Computed values

zinc blende cadmium telluride, (Cl$_{Te}$–v$_{Cd}$) defect complex, charge -1, C3v symmetry
functional: r²SCAN
average Cl–Cd bond length (3 bonds of the defect Cl, 64-site supercell, single k-point): 2.754 Å
total spin magnetic moment: 0 Bohr magnetons